First-principles data

When trigonal Mn$_{4}$TaTi (P-3m1) is calculated with SevenNet-0 (machine-learned potential), the elastic stiffness coefficient c$_{44}$ is 32.68 GPa, the polycrystalline Poisson's ratio ν (Hill average) is 0.413, the polycrystalline longitudinal sound velocity is 5.125 km/s, the v$_{t}$ (polycrystal) is 1.975 km/s and the θ$_{D}$^el is 283.9 K.
We ran PET-OMat-S (machine-learned potential) on tetragonal ordered HfCuGe$_{0.5}$Si$_{0.5}$Sb (P-4m2) and found that its elastic stiffness coefficient c$_{44}$ is 33.48 GPa, its polycrystalline Poisson's ratio ν (Hill average) is 0.338, its polycrystalline longitudinal sound velocity is 4.061 km/s, its v$_{t}$ (polycrystal) is 2.009 km/s and its θ$_{D}$^el is 254.2 K.
When AuBGeS4 (I-4) (on the lattice of AgBGeS4) is calculated with PET-MAD-S 1.6 (machine-learned potential), the elastic stiffness coefficient c$_{44}$ is 20.27 GPa, the polycrystalline Poisson's ratio ν (Hill average) is 0.344, the polycrystalline longitudinal sound velocity is 4.407 km/s, the v$_{t}$ (polycrystal) is 2.151 km/s and the θ$_{D}$^el is 264.8 K.
When tetragonal ReTa$_{2}$ (I4/mmm) is calculated with SevenNet-0 (machine-learned potential), the elastic stiffness coefficient c$_{44}$ is 47.55 GPa, the polycrystalline Poisson's ratio ν (Hill average) is 0.427, the polycrystalline longitudinal sound velocity is 3.907 km/s, the v$_{t}$ (polycrystal) is 1.394 km/s and the θ$_{D}$^el is 182.7 K.
We ran PET-MAD-S 1.6 (machine-learned potential) on tetragonal ordered AlP$_{0.4}$As$_{0.6}$ (I-4m2) and found that its elastic stiffness coefficient c$_{44}$ is 55.38 GPa, its polycrystalline Poisson's ratio ν (Hill average) is 0.253, its hardness (Vickers, empirical estimate) is 6.434 GPa, its polycrystalline longitudinal sound velocity is 6.357 km/s, its v$_{t}$ (polycrystal) is 3.654 km/s and its θ$_{D}$^el is 431.6 K.
We ran MACE-MPA-0 (machine-learned potential) on tetragonal SnNiCu$_{2}$ (P4/mmm) and found that its elastic stiffness coefficient c$_{44}$ is 54.66 GPa, its polycrystalline Poisson's ratio ν (Hill average) is 0.337, its polycrystalline longitudinal sound velocity is 4.546 km/s, its v$_{t}$ (polycrystal) is 2.253 km/s and its θ$_{D}$^el is 313.4 K.
We ran PET-OMat-S (machine-learned potential) on Ta4Re3 (I4/mmm) and found that its elastic stiffness coefficient c$_{44}$ is 130.0 GPa, its polycrystalline Poisson's ratio ν (Hill average) is 0.284, its polycrystalline longitudinal sound velocity is 4.911 km/s, its v$_{t}$ (polycrystal) is 2.698 km/s and its θ$_{D}$^el is 350.3 K.
We ran PBEsol on AuPbSb (F-43m) (on the lattice of AuSnSb) and found that its elastic stiffness coefficient c$_{44}$ is 10.31 GPa, its polycrystalline Poisson's ratio ν (Hill average) is 0.414, its polycrystalline longitudinal sound velocity is 3.169 km/s, its v$_{t}$ (polycrystal) is 1.211 km/s and its θ$_{D}$^el is 139.2 K.
We ran optB88-vdW on CSe2 (Pa-3) and found that its elastic stiffness coefficient c$_{44}$ is 4.81 GPa and its polycrystalline Poisson's ratio ν (Hill average) is 0.405.
When tetragonal InIrTcTa (P4$_{2}$/mmc) is calculated with PET-OMAD-S (machine-learned potential), the elastic stiffness coefficient c$_{44}$ is 113.6 GPa, the polycrystalline Poisson's ratio ν (Hill average) is 0.313, the polycrystalline longitudinal sound velocity is 4.917 km/s, the v$_{t}$ (polycrystal) is 2.568 km/s and the θ$_{D}$^el is 339.2 K.
When tetragonal ZnAg$_{3}$Y$_{4}$ (P4/mmm) is calculated with PET-MAD-S 1.6 (machine-learned potential), the elastic stiffness coefficient c$_{44}$ is 34.82 GPa, the polycrystalline Poisson's ratio ν (Hill average) is 0.305, the polycrystalline longitudinal sound velocity is 4.002 km/s, the v$_{t}$ (polycrystal) is 2.121 km/s and the θ$_{D}$^el is 245.9 K.
When tetragonal Ag$_{5}$SbO$_{4}$Se (P4/nmm) is calculated with MACE-MPA-0 (machine-learned potential), the elastic stiffness coefficient c$_{44}$ is 3.75 GPa, the polycrystalline Poisson's ratio ν (Hill average) is 0.402, the polycrystalline longitudinal sound velocity is 2.901 km/s, the v$_{t}$ (polycrystal) is 1.174 km/s and the θ$_{D}$^el is 150.6 K.
When tetragonal IrCoTa$_{2}$Si$_{2}$ (P-4m2) is calculated with SevenNet-0 (machine-learned potential), the elastic stiffness coefficient c$_{44}$ is 28.12 GPa, the polycrystalline Poisson's ratio ν (Hill average) is 0.427, the polycrystalline longitudinal sound velocity is 4.598 km/s, the v$_{t}$ (polycrystal) is 1.644 km/s and the θ$_{D}$^el is 219.4 K.
We ran SevenNet-0 (machine-learned potential) on AsGaCl6 (R-3) and found that its elastic stiffness coefficient c$_{44}$ is 20.53 GPa, its polycrystalline Poisson's ratio ν (Hill average) is 0.227, its polycrystalline longitudinal sound velocity is 4.006 km/s, its v$_{t}$ (polycrystal) is 2.382 km/s and its θ$_{D}$^el is 268.6 K.
When hexagonal ordered GaTe$_{0.5}$Se$_{0.5}$ (P6$_{3}$mc) is calculated with PET-MAD-S 1.6+D3(BJ) (machine-learned potential), the elastic stiffness coefficient c$_{44}$ is 9.47 GPa and the polycrystalline Poisson's ratio ν (Hill average) is 0.243.
When trigonal InAlPBi (P3m1) is calculated with SevenNet-l3i5 (machine-learned potential), the elastic stiffness coefficient c$_{44}$ is 16.84 GPa, the polycrystalline Poisson's ratio ν (Hill average) is 0.314, the polycrystalline longitudinal sound velocity is 3.607 km/s, the v$_{t}$ (polycrystal) is 1.880 km/s and the θ$_{D}$^el is 201.2 K.